First-principles data

ordered Cd0.25Hg0.75Se0.75Te0.25 (space group No. 160), neutral Te antisite on the Cd site, 32-atom supercell, referenced to the pure elements
functional: GGA-PBEsol
formation energy E_f: 2.3 eV

Pt2AuCu5 (space group No. 139), Cu-site Zn (next to 8 Cu and 4 Pt), 1-in-20 replacement
functional: GGA-PBEsol
DOS within ~0.4 eV of EF: 0.409 states/eV per atom